formula & case & functional & remark & result \\
\hline
α-cristobalite SiO2(101) with 4.9 single silanols per nm² & band of the O-H stretch of weakly hydrogen-bonded OH bonded to Si (the higher in wavenumber of 2 such; one mode per cell) at the reacting site after the step O-Ru(C5H5)* + H2O + H2O → O-Ru(OH)* + CpH + H2O (earlier: RuCp2 binds at O-H and loses Cp as CpH), 1.6 nm² cell & r2SCAN+rVV10 & such values missed their lab check in r2SCAN+rVV10; the product may have lower forms; rough for a hydrogen-bonded group & Morse-estimated fundamental ν$_{01}$ 3566 cm⁻¹ \\
tetragonal (P42/nmc) Hf0.5Zr0.5O2 with Y on 12.5% of the cation sites and Mo on 6.25% of the cation sites & stress-free, one quasi-random Hf13Zr13Y4Mo2O64 cell & LDA & the same calculation in r2SCAN+rVV10 missed its lab check; the tetragonal cell is distorted, and is tetragonal only on average & direction-averaged clamped-strain static permittivity 35.4; ε$_{min}$^S (static, smallest principal value) 25.0; second-largest principal static permittivity at constant strain 36.9; largest principal static dielectric constant at fixed strain 44.3 \\